{"formula": "cubic LaAlO3", "case": "-1.5% equibiaxial strain in (001)", "xc": "GGA-PBEsol", "strain energy per atom [meV per atom]": 6.397, "direction-averaged in-plane stress σ_ip (positive for tension) [GPa]": -6.429}
{"formula": "lead germanide PbGe", "sg": "F-43m, #216", "case": "+1.6% [111] uniaxial strain", "xc": "PET-OMAD-S (machine-learned potential)", "strain energy per atom [meV per atom]": 0.889, "axial stress under uniaxial loading (tensile positive) [GPa]": 0.582}
{"formula": "sphalerite (ZnS)", "case": "-0.5% [110] uniaxial strain", "xc": "GGA-PBE", "strain energy per atom [meV per atom]": 0.178, "axial stress under uniaxial loading (tensile positive) [GPa]": -0.456}
{"formula": "GaAlP2", "sg": "Cm", "case": "+2% biaxial strain in the (010) plane", "xc": "GGA-PBE", "strain energy per atom [meV per atom]": 8.519, "direction-averaged in-plane stress σ_ip (positive for tension) [GPa]": 3.287}
{"formula": "orthorhombic NiSi", "sg": "Pnma, #62", "case": "+1.2% [001] uniaxial strain", "xc": "CHGNet 0.3.0 (machine-learned potential)", "remark": "doubtful: it relaxed to a cell whose proportions differ from the given one's by over 8%", "strain energy per atom [meV per atom]": 0.280, "axial stress under uniaxial loading (tensile positive) [GPa]": 0.658}
{"formula": "TiGeN2O", "sg": "Cm", "case": "+3% shear strain between [001] and [010]", "xc": "PET-MAD-S 1.6 (machine-learned potential)", "strain energy per atom [meV per atom]": 1.157, "shearing stress [GPa]": 0.890}
{"formula": "magnesium zinc oxide MgZn3O4", "sg": "P3m1, #156", "case": "-2% equibiaxial strain in (0001)", "xc": "PET-OMAD-S (machine-learned potential)", "strain energy per atom [meV per atom]": 6.475, "direction-averaged in-plane stress σ_ip (positive for tension) [GPa]": -4.359}
{"formula": "barium zirconium titanium oxide Ba3ZrTi2O9", "sg": "Amm2, #38", "case": "+1% equibiaxial strain in (001)", "xc": "r²SCAN", "strain energy per atom [meV per atom]": 2.863, "direction-averaged in-plane stress σ_ip (positive for tension) [GPa]": 3.346}
{"formula": "indium gallium aluminum nitride InGaAl2N4", "sg": "P-42m, #111", "case": "-2% [100] uniaxial strain", "xc": "GGA-PBE", "strain energy per atom [meV per atom]": 2.245, "axial stress under uniaxial loading (tensile positive) [GPa]": -2.813}
{"formula": "TiSi2O6", "sg": "C222, #21", "case": "+3% equibiaxial strain in (001)", "xc": "rigid-ion Morse (force field)", "strain energy per atom [meV per atom]": 9.939, "direction-averaged in-plane stress σ_ip (positive for tension) [GPa]": 3.394}
{"formula": "SnGe2SiO8", "sg": "P-1, #2", "case": "+1% equibiaxial strain in (001)", "xc": "GGA-PBEsol", "strain energy per atom [meV per atom]": 2.342, "direction-averaged in-plane stress σ_ip (positive for tension) [GPa]": 3.810}
{"formula": "cubic CsO4Cl", "sg": "F-43m", "case": "+2.4% biaxial strain in the (001) plane", "xc": "PET-MAD-S 1.6 (machine-learned potential)", "strain energy per atom [meV per atom]": 2.514, "direction-averaged in-plane stress σ_ip (positive for tension) [GPa]": 0.755}
{"formula": "manganese zinc oxide MnZnO2", "sg": "P3m1, #156", "case": "+0.8% [1-100] uniaxial strain", "xc": "MACE-MPA-0 (machine-learned potential)", "remark": "not the ground state", "strain energy per atom [meV per atom]": 0.226, "axial stress under uniaxial loading (tensile positive) [GPa]": 0.683}
{"formula": "lithium gallium aluminum oxide Li2GaAlO4", "sg": "C2/m, #12", "case": "+3% equibiaxial strain in (001)", "xc": "GGA-PBE", "strain energy per atom [meV per atom]": 10.41, "direction-averaged in-plane stress σ_ip (positive for tension) [GPa]": 6.136}
{"formula": "Pb2SnS2Se", "sg": "I4mm", "case": "+1% uniaxial strain along [100]", "xc": "GGA-PBEsol", "strain energy per atom [meV per atom]": 0.474, "axial stress under uniaxial loading (tensile positive) [GPa]": 0.603}
{"formula": "InSbSeTe2", "sg": "Imm2, #44", "case": "+2.4% biaxial strain in (001), no Poisson relaxation", "xc": "GGA-PBEsol", "remark": "doubtful", "strain energy per atom [meV per atom]": 11.51}
{"formula": "In2PAs", "sg": "R3m, #160", "case": "+3% biaxial strain in (0001), no Poisson relaxation", "xc": "GFN1-xTB (tight binding)", "strain energy per atom [meV per atom]": 19.45, "direction-averaged in-plane stress σ_ip (positive for tension) [GPa]": 3.560}
{"formula": "Si7Ge", "sg": "P-43m", "case": "-2.4% biaxial strain in the (001) plane", "xc": "PET-MAD-S 1.6 (machine-learned potential)", "strain energy per atom [meV per atom]": 11.02, "direction-averaged in-plane stress σ_ip (positive for tension) [GPa]": -3.730}
{"formula": "LiNbO3-type MnSnO3", "case": "+1% equibiaxial strain in (0001)", "xc": "rigid-ion Morse (force field)", "strain energy per atom [meV per atom]": 2.080, "direction-averaged in-plane stress σ_ip (positive for tension) [GPa]": 2.815}
{"formula": "LuBi2O4Cl", "sg": "P4/mmm, #123", "case": "-1% equibiaxial strain in (001)", "xc": "PBEsol+D3", "strain energy per atom [meV per atom]": 2.778, "direction-averaged in-plane stress σ_ip (positive for tension) [GPa]": -2.695}
{"formula": "BN", "case": "sheet, +1% biaxial strain in its plane", "xc": "GFN1-xTB (tight binding)", "strain energy per atom [meV per atom]": 6.041, "avg. in-plane σ_2D (tension > 0) [N/m]": 3.479}
{"formula": "yttrium gadolinium oxide YGdO3", "sg": "P3m1, #156", "case": "+1% [1-100] uniaxial strain", "xc": "PET-OMat-S+D3(BJ) (machine-learned potential)", "strain energy per atom [meV per atom]": 0.294, "axial stress under uniaxial loading (tensile positive) [GPa]": 0.656}
{"formula": "Al2AsSb", "sg": "R3m, #160", "case": "-1.5% equibiaxial strain in (0001)", "xc": "LDA", "remark": "doubtful", "strain energy per atom [meV per atom]": 5.096}
{"formula": "CuFePt2F12", "sg": "P-1", "case": "-2.25% uniaxial strain along [100]", "xc": "MACE-MPA-0 (machine-learned potential)", "strain energy per atom [meV per atom]": 0.820, "axial stress under uniaxial loading (tensile positive) [GPa]": -0.827}